Calculated properties

MgO (space group Fm-3m), Ga on Mg's site next to N on O's site, charge +1, spin 1/2, about C2v symmetry, nucleus: O with 1 Ga at 2.06 Å and 5 Mg at 2.11 to 2.18 Å, 2.88 Å from the atom with the most spin, mean of 4 alike | r²SCAN on HSE06 geometries | ¹⁷O NQCC -2.25 MHz | net unpaired spin inside the atomic Voronoi polyhedron 0.011 electrons
the reaction SiH2I2* → SiHI2* + H* on Si-terminated tetragonal MoSi2(112) precovered with 9.7 CO per nm², 1.24 nm² cell | harmonic transition-state theory on RPBE//rev-vdW-DF2 (remark: the surface itself rearranges; the layer rearranges into a lower form than its reference; an adsorbed state may be short-lived; the layer has a lower arrangement that the search missed; counts from the reactant's rearranged layer; the top may be too high, as its layer is in a higher form than the reactant's; may include a further rebuilding of the surface; the reactant is unbound in this method, so this means little) | log10 k$_{f}$(200 °C) in s⁻¹ -34.2 | log10 k$_{f}$(300 °C) in s⁻¹ -25.9 | log10 k$_{f}$(400 °C) in s⁻¹ -20.1
wurtzite GaN (space group P63mc), As on N's site next to B on Ga's site, charge +4, C1 symmetry, atom: the defect's B, with 2 N and 1 As as neighbours | r²SCAN (remark: further local modes may be missing) | on-site force constant along the stiffest axis (all other atoms fixed) 38.1 eV/Å² | on-site IFC (intermediate axis, other atoms fixed) 31.2 eV/Å² | self-force constant along the softest principal axis with the rest of the lattice frozen 12.0 eV/Å²
Os (space group P63/mmc), Bi on Os's site at the I2 stacking fault on (0001) | r²SCAN (remark: this method missed its lab check; the reference site may not be converged) | Δγ per 1% of sites (dilute random solution estimate) -70.9 mJ/m²
amorphous InGaZnO4, reaction In-O + H2 → In-H + H-O of one molecule with one In-O bond, at one 2.26 Å bond picked as typical, with the attacked In bonded to 6 O, and the leaving O to 2 Zn and 2 In at angles of 90°, 99° and 132° to the bond | r²SCAN+rVV10 (remark: this method missed its lab check on reaction energies; a learned potential made the glass; other bonds change too; the search is unsure in glasses with a metal; reducing the cations instead may be far more favourable) | overall reaction energy from the free gas molecule and guest-free glass to the product (negative if downhill) 1.12 eV
amorphous 1:2:1 indium-gallium-zinc oxide, O atom (bonded to 1 In, 1 Ga and 1 Zn at 1.80 to 2.06 Å), pristine, quenched model 5 | LAK on r²SCAN geometries (remark: such values missed their lab check; a learned potential made the glass) | C_Q(¹⁷O) 4.47 MHz
amorphous GaZnO_x (Ga/Zn = 2/1), Ga atom (with a share of the trapped electrons; neighbours O at 1.87, 1.92 and 1.98 Å; nearest metal Ga at 2.45 Å; 1.82 Å from the defect) at an O vacancy holding one H (charge -1; as H on metal; the missing O was bonded to 3 Ga; nearest metals Ga at 1.7 Å, Ga at 1.8 Å, Ga at 2.2 Å, Zn at 2.9 Å and Ga at 3.1 Å) | r²SCAN (remark: a learned potential made the glass; metals trap two of the electrons) | Δn$_{s}$ in the atomic sphere relative to the same atom without the defect 0.12
α-cristobalite SiO$_{2}$(101) at a hydroxyl coverage of 4.9 nm⁻² (one OH per silanol Si), reaction O-H* + SnCl4 → O-SnCl3* + HCl (first ligand exchange), 1.63 nm² supercell | transition-state theory on HSE06-D3(BJ)//r²SCAN+rVV10 with a CCSD(T) cluster correction (remark: r2SCAN+rVV10 missed its lab check on barriers) | log10(r/s⁻¹) per free site from the gas at 1 Torr and 100 °C -3.7 | log10(r/s⁻¹) per free site from the gas at 1 Torr and 200 °C -2.9 | log10(r/s⁻¹) per free site from the gas at 1 Torr and 300 °C -2.3 | log10(r/s⁻¹) per free site from the gas at 1 Torr and 400 °C -1.9 | base-10 log of the elementary-step rate constant, in s⁻¹, from the adsorbed initial state at 100 °C 0.3 | base-10 log of the elementary-step rate constant, in s⁻¹, from the adsorbed initial state at 200 °C 2.8
amorphous InGaO_x (In/Ga = 3/1), O atom (bonded to 3 In and 1 Ga; to 2 In and 1 Ga without the defect; 2.95 Å from the defect) at an O vacancy holding one H (charge -1; as H on metal; the missing O was bonded to 3 In and 1 Ga; nearest metals Ga at 1.7 Å, In at 1.9 Å, In at 2.4 Å, In at 2.5 Å and In at 3.6 Å) | r²SCAN (remark: such values missed their lab check; a learned potential made the glass; it may ionize in a larger cell; metals trap two of the electrons, and in HSE06 such forms are almost never as stable as charge +1; the sign means little, as η is near 1) | C_Q(¹⁷O) -3.79 MHz | η$_{Q}$ 0.91
substitutional P on the Si site with added H near the Si$_{4}$O$_{5}$N$_{2}$/Si(001) interface, 7.7 Å from interface 1 on the Si side | HSE (remark: one site in one model; its depth differs with its charge; not checked against measurements) | energy released on binding a free H atom, with the defect in charge state +1 both before and after 0.69 eV | H binding energy with respect to the isolated atom, Fermi energy at the valence-band edge of Si (positive if binding is favourable) 1.14 eV
amorphous 1:1:4 indium-gallium-zinc oxide, Zn atom (neighbours O at 1.96, 1.98 and 1.99 Å; H at 1.64 Å; nearest metal Zn at 2.97 Å; 1.64 Å from the defect) at interstitial H (charge -1; as H on metal; nearest metals Zn at 1.6 Å, Zn at 1.7 Å, Ga at 3.0 Å, Ga at 3.1 Å and Zn at 3.6 Å) | r²SCAN ΔSCF (remark: not checked against measurements; a learned potential made the glass; usually not the lowest form at this charge; without the cell's charged background, about 0.2 eV higher per unit of positive charge) | Zn 2p core-level shift (CLS) from the mean Zn binding energy in the pristine film -0.08 eV
2H-aluminum nitride, nearest-neighbor Si$_{\mathrm{Al}}$–S$_{\mathrm{N}}$ pair, charge +1, spin 1/2, about Cs symmetry, nucleus: Al with 4 N at 1.88 to 1.91 Å, 3.17 Å from the atom with the most spin, mean of 2 alike | HSE (remark: the isotropic part lacks core polarization) | principal ²⁷Al hyperfine coupling of smallest magnitude 17.4 MHz | intermediate-magnitude principal component of A(²⁷Al) 17.9 MHz | principal ²⁷Al hyperfine coupling of largest magnitude 21.8 MHz
the reaction Ta(NH3)Br5* → TaBr5* + NH3* on N-terminated ε-TaN(10-11) | optB88-vdW//rev-vdW-DF2 (remark: the same calculation in rev-vdW-DF2 missed its lab check; the path may rise further; only an estimate, as no saddle converged; a reactant or product has no intact minimum; further bonds break past the saddle) | barrier height from the adsorbed reactant to the transition state 0.20 eV
the gas-phase protolysis IrCl(CO)3 + HI → IrI(CO)3 + HCl | ωB97X-D3(BJ) | S(products) − S(reactants) at 298 K and 1 bar -5.2 J/(mol K) | change in zero-point energy on reaction 2.2 kJ mol⁻¹
amorphous 1:3:6 indium-gallium-zinc oxide, Ga atom (bonded to 4 O; 3.99 Å from the defect) at interstitial H (charge -1; as H on metal; nearest metals Zn at 1.7 Å, Ga at 1.9 Å, Ga at 2.8 Å, In at 2.8 Å and Zn at 2.9 Å) | r²SCAN (remark: such values missed their lab check; a learned potential made the glass; usually not the lowest form at this charge) | ⁷¹Ga quadrupolar coupling constant C_Q 9.6 MHz | η$_{Q}$ 0.59
Mo substituting for Ni at the (011) twin boundary in MnP-type NiSi, 1.51 solute atoms per nm² | r²SCAN + Landauer transport (remark: this method missed its lab check on pure metals' clean boundaries; may not be converged) | increase in resistance-area product over the clean boundary 0.14 fΩ m² | RA 1.98 fΩ m² | mean electron reflection probability 52.7 % | ballistic Landauer conductance per unit area 0.2662 ×10¹⁵ S/m²